rVV10 gives monoclinic Sc2BiSbTe6 in Cm a harmonic mean of the directional hole effective masses of 0.477 m_0, a Hill shear modulus of 20.04 GPa, a VRH Young's modulus of 50.37 GPa and a ν_VRH of 0.257.

hybrid DFT (HSE06) gives orthorhombic Mg4SSe2Te in C222 (chemically ordered, C222) a calculated band-gap energy of 3.2 eV.